Q: What does PBEsol on HSE06 geometries give for the oxygen self-interstitial in rock-salt magnesium oxide (charge -1, spin 1/2, about D3d symmetry) (remark: this charge is never the stable one)?
A: The total spin-up minus spin-down population of the Mg atoms is 0.01 electrons and the total spin-up minus spin-down population of the O atoms is 0.99 electrons.

Q: What does DD-PBE0 on HSE06 geometries give for a substitutional magnesium dopant in diamond cubic silicon [Fd-3m] (charge -1, spin 1/2, about C3v symmetry)?
A: The total spin-up minus spin-down population of the Mg atoms is 0.10 electrons and the total spin-up minus spin-down population of the Si atoms is 0.90 electrons.